{"formula": "bixbyite lanthana", "case": "zirconium substituting for lanthanum, Wyckoff 8a site, 6-fold coordinated by O, mean neighbour distance 2.45 Å", "xc": "r²SCAN", "remark": "this charge state isn't settled", "nearest-neighbour distance dNN of Zr (neighbour: O), charge +1 [Å]": 2.17, "off-center displacement of Zr (charge state +1) [Å]": 0.00, "nearest-neighbour distance dNN of Zr (neighbour: O), charge -1 [Å]": 2.12, "off-center displacement of Zr (charge state -1) [Å]": 0.33}